When the (11-20) facet of Na2LiSbO4 in P-6m2, No. 187 (7.2 Å thick film) is calculated with GGA-PBEsol, the mean distance to the nearest neighbour is 1.978 Å, the distance between the film's outermost nuclei is 6.834 Å and the shortest distance between two atoms is 1.810 Å.